With r2SCAN molecular dynamics, we obtain for the recoil ejection of Cl from the surface of Si0.5Ge0.5(100)(2×1) with one H at each end of every dimer, after taking up 0.8 × 10¹⁴ HCl/cm² (4.99 eV primary knock-on atom Cl in the topmost position, 1 Cl–Si bond to the slab, directed along the normal toward vacuum, 1.22 nm² cell, 0 K, one simulation) a maximum attractive force on the departing Cl atom of 2.50 eV/Å, an upward displacement of the Cl atom at maximum force of 0.60 Å, an emission angle with respect to the normal at the moment the chlorine escapes the surface of 19 °, a tangential kinetic energy of the chlorine atom as it breaks free of the surface of 0.07 eV, a lattice kinetic energy as the departing Cl atom clears the slab of 0.28 eV and a largest slab-atom displacement at the moment the ejected Cl comes clear of 0.30 Å.
With r2SCAN+rVV10, we obtain for the reaction aniline → C6H6N* + H* (by C-H scission) on pristine Ta(110) (simulation cell cross-section 1.23 nm²) (remark: not checked against measurements) an annealed-surface reaction energy, separated reactants to adsorbed products of -4.60 eV.
With rev-vdW-DF2//r2SCAN+rVV10, we obtain for the reaction Mo(C6H6)2 → C12H11Mo* + H* (by C-H scission) at a full inhibitor layer of aniline (bound by aniline → C6H6N* + ½ H2; 2.6 per nm²), less one molecule per cell, on pristine Mo(110) (simulation cell cross-section 1.54 nm²) (remark: not checked against measurements) an activation barrier from the adsorbed state of 0.41 eV.
With DFT-r2SCAN, we obtain for CoSi2 (cobalt disilicide) (No. 225) (CaF2-type, under uniaxial tensile stress along [100]) (remark: run without spin, though a magnetic state lies lower at the highest stress) an interatomic distance for the most elongated Si–Si neighbor pair under 0% tensile strain of 2.656 Å, an interatomic distance for the most elongated Si–Si neighbor pair under 1% tensile strain of 2.683 Å, an interatomic distance for the most elongated Si–Si neighbor pair under 2.5% tensile strain of 2.723 Å, an interatomic distance for the most elongated Si–Si neighbor pair under 5% tensile strain of 2.789 Å, an interatomic distance for the most elongated Si–Si neighbor pair under 7.5% tensile strain of 2.856 Å and an interatomic distance for the most elongated Si–Si neighbor pair under 10% tensile strain of 2.922 Å.
With PBE0-D3(BJ)//ωB97X-D3(BJ), we obtain for the TaCl5···HN(CH3)2 reactant complex on the gas-phase protonolysis pathway to Ta(N(CH3)2)Cl4 + HCl (singlet state) (remark: not checked against measurements) a H_rel (298 K, separated reactants as zero) of -123.7 kJ mol⁻¹.
With LAK on r2SCAN geometries, we obtain for an O atom (bonded to 2 In and 1 Ga; 3.84 Å from the defect) at interstitial H (charge -1; as a hydroxyl; nearest metals Zn at 2.7 Å, Ga at 2.7 Å, Zn at 2.7 Å, In at 2.8 Å and In at 3.0 Å) in a-InGaZnO (In:Ga:Zn = 4:2:3) (remark: such values missed their lab check; a learned potential made the glass; metals trap two of the electrons, and in HSE06 such forms are almost never as stable as charge +1; includes a lasting rearrangement of the glass) an oxygen-17 quadrupolar coupling C_Q of 3.22 MHz.
Calculations on an isolated system of one neutral phosphorus atom and one neutral sulfur atom (energies in the center-of-mass system, collision at zero impact parameter, lowest state found) with scalar-relativistic CCSD(T) (remark: not checked against measurements) yield a classical turning point at 1 eV of 1.499 Å, a classical turning point at 3 eV of 1.450 Å, a classical turning point at 10 eV of 1.337 Å, a classical turning point at 30 eV of 1.166 Å, a classical turning point at 100 eV of 0.902 Å and a classical turning point at 300 eV of 0.638 Å.
Calculations on SiH4 adsorbed on bare tetragonal SrTiO3(001), SrO-ended (coverage 0.83 per nm², intact) with r2SCAN+rVV10 (remark: the real surface's reconstruction is left out) yield a shortest interfacial Si-Sr bond, adsorbate Si to substrate Sr of 3.22 Å, a shortest interfacial H-Sr bond, adsorbate H to substrate Sr of 2.48 Å, a shortest interfacial Si-O bond, adsorbate Si to substrate O of 1.67 Å and a maximum adsorption-induced Si–H bond length change of 0.153 Å.
With DFT (LDA), we obtain for Dy-doped, O-deficient anatase TiO2 (2 Dy_Ti + 1 V_O in 12 f.u.) (lowest-energy configuration found, zero stress, space group P1, axes of the ideal anatase cell with a ≤ b) (remark: the same calculation in r2SCAN+rVV10 missed its lab check; the anatase cell is partly reconstructed) a wavenumber of the soft transverse optical phonon polarised along a of 558 cm-1, a frequency of the b-polarised soft phonon of 312 cm-1, a soft TO mode frequency for E ∥ c of 319 cm-1, a soft-mode fraction of the ionic dielectric constant along a of 0.08, a soft-mode share of the b-axis lattice permittivity of 0.08 and a c-axis soft-mode contribution normalized to the c-axis ionic dielectric constant of 0.09.
Calculations on the reaction Al(acac)* → Al* + acac* on Al/Co-terminated CoAl(110) (acac: acetylacetonate) with RPBE//rev-vdW-DF2 (remark: this method puts whole depositions too far uphill) yield a reaction energy with each species adsorbed separately of 2.06 eV.
Calculations on the gas-phase dissociative electron attachment e⁻ + TeHMe → TeH⁻ + CH3 with PBE0-D3(BJ)//ωB97X-D3(BJ) (remark: not checked against measurements) yield a thermochemical threshold Eth(0 K) of 0.22 eV.
With a collision-limit estimate on r2SCAN-D4//PBE0-D3(BJ) with Lindemann falloff, we obtain for the gas-phase reaction CH3CCH → CH2CCH + H (remark: not checked against measurements) a log10 of the upper limit to the rate constant in s⁻¹ at 300 °C in 100 Pa of N2 of -15.7.
With LAK + Boltzmann transport with a constant mean free path, we obtain for YAu3 (No. 59) (geometry optimized at the r²SCAN level, axis convention a < c < b) (remark: the same calculation in r2SCAN missed its lab check; the mean Hall coefficient's sign depends on the scattering that is assumed) a normal Hall coefficient at 295 K (low field along a, negative for n-type conduction) of 0.042 ×10⁻¹⁰ m³/C, a low-field ordinary Hall constant at 295 K for a field applied along the b direction (positive if hole-like) of 0.575 ×10⁻¹⁰ m³/C, a low-field ordinary Hall coeff. (295 K, B ∥ c, n-type negative) of 4.66 ×10⁻¹⁰ m³/C and a direction-averaged ordinary low-field Hall coefficient RH at 295 K (negative for electrons) of 1.76 ×10⁻¹⁰ m³/C.
With LAK on r2SCAN geometries, we obtain for an O atom (bonded to 2 In and 1 Zn; 3.86 Å from the defect) at interstitial H (charge -1; as a hydroxyl; nearest metals Zn at 2.5 Å, Zn at 2.6 Å, In at 2.6 Å, In at 2.8 Å and Ga at 2.9 Å) in amorphous-phase InGaZnO4 (remark: such values missed their lab check; a learned potential made the glass; metals trap two of the electrons, and in HSE06 such forms are almost never as stable as charge +1; includes a lasting rearrangement of the glass; the sign means little, as η is near 1) an oxygen-17 quadrupolar coupling C_Q of 4.39 MHz.
Calculations on Cs7O (No. 187) (r2SCAN-relaxed structure) with LAK + Boltzmann transport with a constant mean free path (remark: not checked against measurements) yield an orbital magnetoresistance with the field perpendicular to the current (three-axis average, field × mean free path = 100 T nm) of 13 %, an orbital magnetoresistance with the field perpendicular to the current (three-axis average, field × mean free path = 1000 T nm) of 200 %, an orbital LMR at B × MFP = 100 T nm (mean of three axes) of 6.6 % and an orbital LMR at B × MFP = 1000 T nm (mean of three axes) of 53 %.
Calculations on La:Hf0.5Zr0.5O2 in the antipolar Pbca phase, 6.25 cation% La, with compensating V_O on 1.56% of O sites (coherent with the (001) plane of the polar phase at 0% biaxial strain, in its own most stable orientation, one SQS supercell (Hf15Zr15La2O63)) with r2SCAN+rVV10 yield a mean Bader net atomic charge on lanthanum of 2.14 e, a mean Bader net atomic charge on hafnium of 2.73 e, a mean Bader net atomic charge on zirconium of 2.68 e and a mean Bader net atomic charge on oxygen of -1.36 e.
With optB88-vdW//r2SCAN+rVV10, we obtain for the reaction O-H* + RuO4 → O-RuO3(OH)* at a full inhibitor layer of trimethoxy(phenyl)silane (bound by SiPh(OMe)3 + H* → SiC8H11O2* + CH4O; 2.1 per nm²), less one molecule per cell, on a-SiO2 (4.1 OH/nm²) (simulation cell cross-section 1.45 nm²) (remark: not checked against measurements; a lower path may exist; one patch of a glass that a learned potential made; the reference layer relaxed to a lower form; the slab has a lower form) an ETS − E(separated reactants) of 0.82 eV, an activation barrier from the adsorbed state of 1.50 eV and a change in transition-state energy on inhibition, inhibited minus uninhibited, most favourable site on each surface of 0.29 eV.
Calculations on an unsupported c-ZrO2(111) film (P-43m, 5 cation layers) (at -6% biaxial strain, bare, held to its symmetry) with r2SCAN+rVV10 (remark: not checked against measurements; keeps its phase only while its symmetry is held; the k-mesh can miss a band edge) yield an electron affinity χ of the positively poled surface, referenced to the bulk conduction band minimum of 3.11 eV and an electron affinity E_vac − EC (bulk EC, surface with negative bound polarization charge) of 3.29 eV.
With ωB97M-V/SMD//B3LYP-D4, we obtain for the wet-etch reaction in which aqueous F⁻ breaks the Si-Si bond of silicon modeled as a Si(OH)3-SiH3 cluster (microsolvated by 3 extra waters, 1 mol/L etchant, associative route) (remark: this method missed its lab check) a Gibbs free energy barrier at 25 °C (largest rise from the reactants or any preceding minimum) of 46.8 kJ mol⁻¹, a log10 of the reaction rate per bond in 1/s from the Eyring equation at 25 °C with 1 M etchant of 4.6 and a log k2 (Eyring, per bond, k2 in M⁻¹ s⁻¹, 25 °C, infinite dilution) of 4.6.
With RPBE + defect scattering theory, we obtain for the V_Al defect in Zr3Al (No. 221) (remark: not checked against measurements) a residual resistivity per atomic percent in the dilute limit of 5.13 μΩ cm per at.%.
With r2SCAN-D4//ωB97X-D3(BJ), we obtain for the gas-phase dissociative ionization e⁻ + C2F5CH2OH → CF3CF2CH2O + H⁺ + 2 e⁻ (parent molecule: 2,2,3,3,3-pentafluoro-1-propanol) a thermochemical threshold Eth(0 K) of 17.88 eV.
Calculations on the etch step *Al + *NH2 + HF(g) + NH3(g) → *Al-F + NH3(g) + NH3(g) (HF turning NH2 into NH3, with NH3 as the proton's relay) on AlN(0001), with NH2 on three in four of the top Al atoms and NH3 on the rest (1.00 nm² cell) with transition-state theory on rev-vdW-DF2//r2SCAN+rVV10 (remark: not checked against measurements; the polar slab has an unscreened field) yield a log10 of the rate constant in s⁻¹ for reaction from the adsorbed state at 25 °C of -14.8, a log10 of the rate constant in s⁻¹ for reaction from the adsorbed state at 250 °C of -3.4 and a log10 of the rate constant in s⁻¹ for reaction from the adsorbed state at 600 °C of 2.6.
With r2SCAN+rVV10, we obtain for Al0.67Sc0.33N in the wurtzite structure with 2.08% C and 2.08% O anion substitution (0 GPa, Al32Sc16CN46O quasirandom supercell, single configuration) a volume per cation site of 23.03 Å^3, a c/a axial ratio of 1.524 and a mean u parameter of 0.3970.
With rev-vdW-DF2, we obtain for Ru(PhEt)(chd) adsorbed on Ru(0001) precovered with 3.8 NH per nm² (1.59 nm² cell, PhEt: ethylbenzene, chd: 1,3-cyclohexadiene) (remark: this method missed its lab check on clean surfaces) an E_ads (negative if bound) of -1.31 eV and a change in adsorbate binding energy from the clean surface (positive = weakened, negative = strengthened) of 0.63 eV.
With RPBE, we obtain for the Si vacancy on the Lu-terminated (010) surface of CrB-type LuSi (bulk-truncated surface, most stable termination) (remark: the same calculation in r2SCAN missed its lab check on pure metals' adatoms; uses lower magnetic states in which it wasn't relaxed; this ideal face wouldn't be stable in equilibrium) an activation energy for migration along [001] of 2.42 eV, an Arrhenius activation energy for diffusion (formation + migration) in direction [001], stoichiometric material at 300 °C of 3.86 eV, an Em (⊥ [001]) of 2.60 eV and a diffusion activation energy normal to [001], including the defect formation energy, for the stoichiometric crystal at 300 °C of 4.04 eV.
Calculations on adsorbed Cl2 on unpassivated Si(100) with a p(2×2) buckled-dimer reconstruction (coverage 0.85 per nm², reacted: split into 2 × Cl (on Si), 1 Cl-Cl bond opened) with RPBE-D3//r2SCAN+rVV10 (remark: the same calculation in r2SCAN+rVV10 missed its lab check) yield a reactive chemisorption energy, gas-phase reference (negative = exothermic) of -5.11 eV.
With r2SCAN+rVV10, we obtain for polar orthorhombic (Pca21) Hf0.5Zr0.5O2 with Al on 6.25% of the cation sites, Y on 6.25% of the cation sites and compensating vacancies on 3.12% of the O sites (stress-free, one quasi-random Hf14Zr14Al2Y2O62 cell) a mean Bader net atomic charge on aluminum of 2.59 e, a mean Bader net atomic charge on hafnium of 2.72 e, a mean Bader net atomic charge on zirconium of 2.68 e, a mean Bader net atomic charge on yttrium of 2.24 e and a mean Bader net atomic charge on oxygen of -1.38 e.
Calculations on N on O's site in amorphous Ga-Zn oxide (Ga:Zn = 1:5) (at an O site originally bonded to Zn at 1.85 Å, Zn at 1.94 Å, Zn at 2.02 Å, Zn at 2.44 Å, Fermi level at the conduction band minimum, against ½N2 and ½O2) with HISS (remark: a learned potential made the glass; not checked against measurements, and a related check on crystals missed; one site in one model) yield an energy required to form the defect in charge state +1 of 5.62 eV.
With DFT-r2SCAN, we obtain for an O atom (bonded to 1 In, 1 Ga and 2 Zn; 3.60 Å from the defect) at an O vacancy (charge 0; the missing O was bonded to 1 In, 2 Ga and 1 Zn; nearest metals In at 1.7 Å, Ga at 2.0 Å, Zn at 2.1 Å, Ga at 2.2 Å and In at 3.7 Å) in a-InGaZnO (In:Ga:Zn = 3:1:2) (remark: not checked against measurements; a learned potential made the glass; it may ionize in a larger cell; with the core hole its sign may differ) a ΔEB(O 1s, initial state) with respect to the pristine-film O average of -0.31 eV and a change in the atom's initial-state O 1s binding energy on introducing the defect of -0.20 eV.
With PBE0-D3(BJ)//ωB97X-D3(BJ), we obtain for the gas-phase dissociative electron attachment e⁻ + BH3(OMe2) → BH2(OMe2) + H⁻ (remark: not checked against measurements) a thermochemical threshold Eth(0 K) of 3.59 eV.
Calculations on the Cl_O defect in cubic yttrium sesquioxide (charge +1, atom: O with 4 Y at 2.14 to 2.36 Å, 4.7 Å from the defect) with DFT-r2SCAN yield a ground-state Bader charge of O of -1.45 e and a Δq_Bader(O) relative to the pristine bulk of 0.02 e.
With transition-state theory on ωB97M(2)//PBE0-D3(BJ), we obtain for the gas-phase reaction Zr(NHtBu)4 → Zr(NH2)(NHtBu)3 + Me2C=CH2 (remark: not checked against measurements) a log10 of the high-pressure-limit rate constant in s⁻¹ at 200 °C of -17.9, a log10 of the high-pressure-limit rate constant in s⁻¹ at 300 °C of -12.4 and a log10 of the high-pressure-limit rate constant in s⁻¹ at 400 °C of -8.5.